{"compound": "amorphous InGaZnO4", "system": "O atom (neighbours Ga at 1.97 Å (which has 5 O), Zn at 2.11 Å (5 O), In at 2.16 Å (5 O), In at 2.33 Å (4 O); 3.54 Å from the defect) at an O vacancy (charge 0; the missing O was bonded to 2 In, 1 Ga and 1 Zn; nearest metals In at 1.9 Å, Zn at 2.0 Å, Ga at 2.0 Å, In at 2.1 Å and Zn at 3.3 Å), 1 eV broadening, energy scale calibrated to ZnO's measured peak", "method": "r2SCAN with a full core hole", "remark": "not checked against measurements; a learned potential made the glass", "peak cross-section of the O K-edge absorption (1st of 3 peaks) [Mb]": 1.29, "peak cross-section of the O K-edge absorption (2nd of 3 peaks) [Mb]": 0.49, "peak cross-section of the O K-edge absorption (3rd of 3 peaks) [Mb]": 0.44}